First-principles data

compound	symmetry	case	method	workfunction [eV]
SrAg$_2$	Imma	(110)-oriented surface, 10.3 Å film	RPBE	3.03
TiPdSi$_2$	Pmn2$_1$	(100)-oriented surface, 5.9 Å film	r²SCAN	4.60